Calculated properties

According to self-consistent HSE06 on r2SCAN+rVV10 geometries, a shorted capacitor of wurtzite AlN (0001) between B-ended TiB2(0001) electrodes (8 cation planes thick, AlB2-type TiB2 strained to fit the film, abrupt single-domain model) (remark: the same calculation in HSE06 missed its lab check; a hybrid is unreliable in the metal) has a φ$_{Bn}$ at the interface where P points from the electrode into the film of 2.30 eV, a Schottky barrier for electrons Φ$_{Bn}$ (P toward the contact) of 3.43 eV, a hole SBH at the interface on the tail side of the polarization vector of 3.40 eV and a p-type SBH (polarization into the interface) of 2.27 eV. At the HSE06 band edges on the r2SCAN+rVV10 line-up level, a shorted capacitor of wurtzite AlN (0001) between SrO-ended SrMoO3(001) electrodes (8 cation planes thick, cubic perovskite SrMoO3 strained to fit the film, single domain) (remark: this method missed its lab check; an electrode reconstructed; an interface reacted; sensitive to spin) shows a φ$_{Bn}$ at the interface where P points from the electrode into the film of 4.20 eV, a Schottky barrier for electrons Φ$_{Bn}$ (P toward the contact) of 0.66 eV, a hole SBH at the interface on the tail side of the polarization vector of 1.34 eV and a p-type SBH (polarization into the interface) of 4.89 eV. According to HSE06 band edges on the r2SCAN+rVV10 line-up, t-BaTiO$_3$(001) (space group P4mm) between Ni-terminated NiAl(001) electrodes in short circuit (16 cation planes thick, ending in TiO2 below and BaO above, CsCl-type NiAl strained to fit the film, abrupt single-domain model, polarized toward the top interface, reached by spontaneous reversal from the opposite polarity) (remark: this method missed its lab check; a band edge is near the Fermi level in r2SCAN+rVV10, so carriers may spill into the film) has a φ$_{Bn}$ at the interface where P points from the electrode into the film of 0.69 eV, a Schottky barrier for electrons Φ$_{Bn}$ (P toward the contact) of 0.60 eV, a hole SBH at the interface on the tail side of the polarization vector of 2.64 eV and a p-type SBH (polarization into the interface) of 2.73 eV. At the spin-polarized r2SCAN+rVV10 on geometries relaxed without spin level, a shorted PbZr$_{0.5}$Ti$_{0.5}$O$_3$ FeCAP (P4mm phase, (001) orientation) with IrO$_2$-terminated SrIrO$_3$(001) on both sides (17 cation planes thick, ending in PbO, ordered alloy, cubic perovskite SrIrO3 strained to fit the film, abrupt single-domain model) (remark: the same calculation in HSE06 missed its lab check; sensitive to spin) shows a φ$_{Bn}$ at the interface where P points from the electrode into the film of 1.88 eV, a Schottky barrier for electrons Φ$_{Bn}$ (P toward the contact) of 0.81 eV, a hole SBH at the interface on the tail side of the polarization vector of 0.94 eV and a p-type SBH (polarization into the interface) of 2.01 eV. At the PBEsol with a finer k-mesh on r2SCAN+rVV10 geometries level, a slab of Pca2_1 Hf$_{0.5}$Zr$_{0.5}$O$_2$(001) in contact on both sides with the (001) surface of short-circuited tantalum electrodes (8 cation planes thick, ordered alloy, bcc Ta strained to fit the film, abrupt single-domain model, polarization counted from cubic fluorite) (remark: the same calculation in HSE06 missed its lab check) shows a φ$_{Bn}$ at the interface where P points from the electrode into the film of 1.14 eV, a Schottky barrier for electrons Φ$_{Bn}$ (P toward the contact) of 0.85 eV, a hole SBH at the interface on the tail side of the polarization vector of 2.89 eV and a p-type SBH (polarization into the interface) of 3.18 eV. According to r2SCAN+rVV10, an MFM capacitor at 0 V (ferroelectric: tetragonal P4mm BaTiO$_3$ (001), both electrodes: Pt (001)) (17 cation planes thick, ending in TiO2, at -1% biaxial strain, fcc Pt strained to fit the film, abrupt single-domain model) (remark: the same calculation in HSE06 missed its lab check; sensitive to the k-mesh; carriers spilled into the film in r2SCAN+rVV10, so barriers and fields reflect a pinned band edge, not the interface) has a φ$_{Bn}$ at the interface where P points from the electrode into the film of 0.46 eV, a Schottky barrier for electrons Φ$_{Bn}$ (P toward the contact) of -0.31 eV, a hole SBH at the interface on the tail side of the polarization vector of 1.78 eV and a p-type SBH (polarization into the interface) of 2.55 eV. According to LDA on r2SCAN+rVV10 geometries, an MFM capacitor at 0 V (ferroelectric: tetragonal P4mm PbTiO$_3$ (001), both electrodes: Pt (001)) (9 cation planes thick, ending in PbO, fcc Pt strained to fit the film, abrupt single-domain model) (remark: the same calculation in HSE06 missed its lab check; the film is so thin that its interfaces distort its middle) has a φ$_{Bn}$ at the interface where P points from the electrode into the film of 1.00 eV, a Schottky barrier for electrons Φ$_{Bn}$ (P toward the contact) of 0.73 eV, a hole SBH at the interface on the tail side of the polarization vector of 0.62 eV and a p-type SBH (polarization into the interface) of 0.89 eV. According to spin-polarized r2SCAN+rVV10 on geometries relaxed without spin, a short-circuited TiN(111)/Hf$_{0.5}$Zr$_{0.5}$O$_2$(001)/TiN(111) capacitor with a polar Pca2_1 film and Ti-terminated electrodes (8 cation planes thick, ordered alloy, rock-salt TiN strained to fit the film, abrupt single-domain model, polarization counted from cubic fluorite) (remark: the same calculation in HSE06 missed its lab check; the film became distorted at an interface) has a φ$_{Bn}$ at the interface where P points from the electrode into the film of 0.81 eV, a Schottky barrier for electrons Φ$_{Bn}$ (P toward the contact) of 0.51 eV, a hole SBH at the interface on the tail side of the polarization vector of 3.77 eV and a p-type SBH (polarization into the interface) of 4.07 eV. At the spin-polarized r2SCAN+rVV10 on geometries relaxed without spin level, an orthorhombic (Pca2_1) Hf$_{0.5}$Zr$_{0.5}$O$_2$(111) ferroelectric capacitor with Ti(0001) electrodes at zero bias (6 cation planes thick, ordered alloy, hcp Ti strained to fit the film, abrupt single-domain model, polarization counted from cubic fluorite) (remark: the same calculation in HSE06 missed its lab check; the electrode is strained by up to 7.9%; an electrode reconstructed) shows a φ$_{Bn}$ at the interface where P points from the electrode into the film of 0.98 eV, a Schottky barrier for electrons Φ$_{Bn}$ (P toward the contact) of 1.13 eV, a hole SBH at the interface on the tail side of the polarization vector of 3.59 eV and a p-type SBH (polarization into the interface) of 3.44 eV. At the PBEsol on r2SCAN+rVV10 geometries level, a short-circuited IrO$_2$(100)/Hf$_{0.5}$Zr$_{0.5}$O$_2$(001)/IrO$_2$(100) capacitor with a polar Pca2_1 film and O-terminated electrodes (8 cation planes thick, ordered alloy, rutile IrO2 strained to fit the film, abrupt single-domain model, polarization counted from cubic fluorite) (remark: the same calculation in HSE06 missed its lab check; the film became distorted at an interface) shows a φ$_{Bn}$ at the interface where P points from the electrode into the film of 3.06 eV, a Schottky barrier for electrons Φ$_{Bn}$ (P toward the contact) of 1.44 eV, a hole SBH at the interface on the tail side of the polarization vector of 0.96 eV and a p-type SBH (polarization into the interface) of 2.58 eV. At the PBEsol on r2SCAN+rVV10 geometries level, an orthorhombic (Pca2_1) Hf$_{0.5}$Zr$_{0.5}$O$_2$(001) ferroelectric capacitor with Mo(110) electrodes at zero bias (8 cation planes thick, ordered alloy, bcc Mo strained to fit the film, abrupt single-domain model, polarization counted from cubic fluorite, with 1/6 O added for each outermost cation at its top interface, polarized toward the top interface) (remark: the same calculation in HSE06 missed its lab check) shows a φ$_{Bn}$ at the interface where P points from the electrode into the film of 1.40 eV, a Schottky barrier for electrons Φ$_{Bn}$ (P toward the contact) of 1.30 eV, a hole SBH at the interface on the tail side of the polarization vector of 2.65 eV and a p-type SBH (polarization into the interface) of 2.75 eV. According to PBEsol on r2SCAN+rVV10 geometries, a shorted capacitor of polar (Pca21) Hf0.5Zr0.5O2 (001) between Ti-ended TiB2(0001) electrodes (8 cation planes thick, ordered alloy, AlB2-type TiB2 strained to fit the film, abrupt single-domain model, polarization counted from cubic fluorite) (remark: the same calculation in HSE06 missed its lab check; a band edge is near the Fermi level in r2SCAN+rVV10, so carriers may spill into the film) has a φ$_{Bn}$ at the interface where P points from the electrode into the film of 0.67 eV, a Schottky barrier for electrons Φ$_{Bn}$ (P toward the contact) of 0.21 eV, a hole SBH at the interface on the tail side of the polarization vector of 3.35 eV and a p-type SBH (polarization into the interface) of 3.81 eV.